Simulation summary

## zinc blende indium phosphide, substitutional Si on the In site next to substitutional N on the P site, +1 charge state, C_3v configuration
PBEsol at r²SCAN's lattice results
N–Si bond length at the defect (64-site supercell, single k-point): 1.805 Å